compound  symmetry  case  theory  remark  result
InGa3N3As  Cm  (010) surface, 5.2 Å film  DFT-r2SCAN  -  conduction band minimum below the vacuum level 4.59 eV
Ag$_{2}$In$_{2}$GeO$_{6}$  C2/m  -  DFT-PBEsol  -  polycrystalline shear wave velocity 2.173 km/s; Θ$_{D}$ (elastic) 298.0 K
CdHgV$_{2}$O$_{6}$  P1  -  rev-vdW-DF2  -  ΔE$_{f}$ -1.96 eV/atom
Hf2RuRh  Fm-3m  Fe substituting for Rh, 1 in 8  SevenNet-l3i5 (machine-learned potential)  -  substitution energy E$_{sub}$ 0.78 eV
RhPtGe$_{2}$  Pmn2$_{1}$  (010) facet, 5.5 Å thick film  HSE03  doubtful: it includes the strain energy of another functional's geometry  surface energy 1.95 J/m^2
Rb$_{2}$PdO$_{2}$  Cmc2$_{1}$  (010) facet, 22.3 Å thick film  DFT-r2SCAN  -  surface energy 0.64 J/m^2
Sc$_{4}$AgZn  P4/mmm  (110) facet, 4.6 Å thick film  DFT-HSE06  doubtful: it includes the strain energy of another functional's geometry  surface energy 1.08 J/m^2
Sc$_{3}$Cu$_{4}$Sn$_{2}$  P31m  V$_{\mathrm{Cu}}^{×}$ (6-fold site), supercell of 27 atoms  DFT-r2SCAN  -  mean radial displacement of the defect's first coordination shell (positive outward) -0.033 Å; greatest distance moved by any host atom 0.126 Å
Pd$_{5}$Ni  P4/mmm  -  HISS  -  calculated E$_{g}$ 0.00 eV
lead sesquioxide  Pnma  (001) facet, 11.7 Å thick film  SevenNet-l3i5 (machine-learned potential)  doubtful: the cells may differ in a second way, such as a distortion that only some of them made, so their differences needn't come from the stated change  surface energy 0.56 J/m^2
Cu$_{2}$MnSiS$_{4}$  I-42m  -  PET-OMat-S (machine-learned potential)  -  single-crystal elastic constant C44 41.63 GPa; Poisson's ratio ν$_{H}$ in the Hill approximation 0.319; speed of sound (longitudinal, polycrystalline) 5.707 km/s; polycrystalline shear wave velocity 2.940 km/s; Θ$_{D}$ (elastic) 370.4 K
ScNiC2  -  (100) film, about 8 Å thick, with Fe for the outermost Ni  DFT-HSE06  -  calculated E$_{g}$ 0.00 eV
BaAu$_{2}$GaSi  Cmme  -  DFT-PBEsol  -  N(E) within ~0.4 eV of E$_{F}$ 0.498 states/eV per atom
YHOSe  P21/m  (010) surface, 5.9 Å film  DFT-HSE06  -  surface energy 0.68 J/m^2
Ti2VMo2  R-3m  Nb substituting for Ti, 1 in 14  DFT-HSE06  -  substitution energy E$_{sub}$ -0.02 eV
Ga$_{3}$BN$_{2}$P$_{2}$  P3m1  V$_{\mathrm{Ga}}^{×}$ (site 2 of 3), supercell of 32 atoms  DFT (LDA)  -  N(E) within ~0.4 eV of E$_{F}$ 0.151 states/eV per atom
FeNi$_{6}$  Immm  -  DFT-r2SCAN  -  N(E) within ~0.4 eV of E$_{F}$ 0.957 states/eV per atom; spin polarization ratio near the Fermi energy -71.03 %; max. atomic spin moment m$_{s}$ 2.959 Bohr magnetons
Sc$_{2}$IrPt$_{3}$  R-3m  -  SOGGA  -  V/N 16.7 Å3/atom
Ni2ZrGe2  I4/mmm  Zn substituting for Ge, 1 in 10  BEEF-vdW  -  N(E) within ~0.4 eV of E$_{F}$ 0.697 states/eV per atom
Ca2SnO4  Pbam  P substituting for O (4-fold site), 1 in 16  DFT-r2SCAN  -  calculated energy separation between the highest filled and lowest empty states 0.725 eV
InGa$_{4}$AsSb$_{4}$  Cm  V$_{\mathrm{Ga}}^{×}$ (site 1 of 4), 30-atom supercell, referenced to the pure elements  DFT-r2SCAN  doubtful  defect formation enthalpy ΔH$_{f}$ 2.29 eV
AgSn$_{5}$Sb$_{4}$  I4/mmm  (100) facet, 9.0 Å thick film  DFT-r2SCAN  -  E$_{vac}$ − E$_{F}$ 4.45 eV
Al2Si2P3Br3  P31m  sheet, 3 layers  mTASK  doubtful  ionization energy 6.52 eV
IrCuZnGa  -  (100) surface slab, thickness of about 10 Å, with substitution of the outermost Cu by Li  DFT-r2SCAN  doubtful  N(E) within ~0.2 eV of E$_{F}$ 0.342 states/eV per atom
Sc2NbZn  P4/mmm  (110) surface, 4.3 Å film  DFT-HSE06  -  E$_{vac}$ − E$_{F}$ 3.72 eV
In$_{2}$Al$_{4}$P$_{5}$As  P3m1  Sn$_{\mathrm{In}}$ (site 1 of 2), 12.5% Sn-doped  DFT-r2SCAN  -  lattice parameter along the a axis 3.984 Å; c-axis length 19.78 Å; ⟨d⟩ from the doped site to its 4 NNs 2.578 Å; relative change in volume per atom 0.325 %
SrThBr$_{6}$  Pmma  2D sheet, number of layers: 1  r2SCAN+D3(BJ)  -  ionization energy 6.96 eV
Y4SiAs2Se  I-4m2  (100) surface, 14.3 Å film  DFT-PBEsol  -  E$_{vac}$ − E$_{F}$ 3.94 eV
ordered ZnS$_{0.4}$Te$_{0.6}$  I-4m2  Hg$_{\mathrm{Zn}}$ (next to 4 S), substituted fraction x = 1/15  Hartree-Fock  -  calculated width of the largest electronic gap close to E$_{F}$ 7.905 eV; calculated energy separation between the highest filled and lowest empty states 7.905 eV
TiNb$_{5}$Co$_{6}$  Immm  -  PET-OMat-S (machine-learned potential)  -  compression modulus 186 GPa
Pb6SSeTe4  #1  -  DFT-HSE06  -  calculated width of the largest electronic gap close to E$_{F}$ 1.097 eV; calculated energy separation between the highest filled and lowest empty states 1.097 eV
SnGeSeTe  R3m  -  HISS  -  calculated E$_{g}$ 0.49 eV